First-principles data

Crystal, Symmetry, System, Method, n(589 nm) with SOC (for ħω < direct Eg), "Optical birefringence at λ = 589 nm (spin-orbit interaction included, provided ħω is below the direct bandgap)"
BaGeTeO6, P-6c2, "gap: HSE06, wavelength: 589, thickness: 500", "r2SCAN with spin-orbit coupling, by independent particles and with the shift to HSE06's gap, at 589 nm", 1.81, 0.024
Ag₃CuIr₄S₈O₃₂, No. 12, "gap: HSE06, wavelength: 589, thickness: 500", "r2SCAN with spin-orbit coupling, by independent particles and with the shift to HSE06's gap, at 589 nm", 1.94, 0.154